{"formula": "Pd6InPb", "sg": "P4/mmm", "xc": "PBE", "energy of mixing from Pd3In and Pd3Pb in the Pm-3m structure [meV/atom]": 5.647}
{"formula": "Pd12In3Pb", "sg": "#229", "xc": "r2SCAN", "energy of mixing from Pd3In and Pd3Pb in the Pm-3m structure [meV/atom]": 4.507}